Q: What does r2SCAN give for a Ge vacancy near the interface of SiO2 on relaxed Si0.25Ge0.75(001) (6.1 Å into the Si0.25Ge0.75 from interface 2, at a site bonded to 3 Ge + 1 Si) (remark: one site in one model; one charge is only metastable; not converged with the cell's size; the same calculation in HSE06 missed its lab check)?
A: The (+1/0) charge transition level above the VBM of Si0.25Ge0.75 is -0.25 eV.